DFT results

Crystal & Space group & Functional & Result \\
\hline
ZrSi2 & Fddd & DFT-PBEsol & density of states within about 0.2 eV of the Fermi level 0.335 states/eV per atom \\
TaRu2Al & P4/mmm & vdW-DF-C09 & density of states within about 0.2 eV of the Fermi level 0.230 states/eV per atom; mean Fermi velocity 4.695 10⁵ m/s \\